According to r²SCAN+rVV10, non-polar orthorhombic HfO₂ (space group Pbcn) co-doped with 3.12 cat.% Mg and 3.12 cat.% Mo (stress-free, one quasi-random Hf30MgMoO64 cell) has an average AIM (Bader) charge of Mg of 1.77 e, an average AIM (Bader) charge of Hf of 2.73 e, an average AIM (Bader) charge of Mo of 2.91 e and an average AIM (Bader) charge of O of -1.35 e.